{"formula": "TiN(001)/β-YF3-structured YF₃(010) interface", "xc": "r2SCAN+rVV10", "equilibrium interfacial distance d0 [Å]": 2.12}
{"formula": "C2/m MgV2O6(001) on R-3c Al2O3(01-12)", "xc": "r2SCAN+rVV10 with HSE06 band edges", "valence-band edge of the film above that of the substrate [eV]": -0.57, "conduction-band edge of the film above that of the substrate [eV]": -4.78}
{"formula": "In₀.₆₈₇₅Ga₀.₃₁₂₅As₀.₅₆₂₅P₀.₄₃₇₅/InP interface, pseudomorphic on InP(001)", "xc": "HSE06 + spin-orbit coupling", "conduction-band edge of the second layer above that of the first layer [eV]": 0.201, "valence-band edge of the first layer above that of the second layer [eV]": 0.298, "computed band gap Eg of the first layer [eV]": 0.884, "computed band gap Eg of the second layer [eV]": 1.384}
{"formula": "TaIrTe₄(001) [Pmn2₁] on BaTiO₃(100) [P4mm]", "xc": "r2SCAN+rVV10 with HSE06 band edges", "remark": "this method failed a lab check: a barrier's change between two metals on one substrate", "Ec − EF at the interface [eV]": 0.77, "EF − Ev at the interface [eV]": 2.51}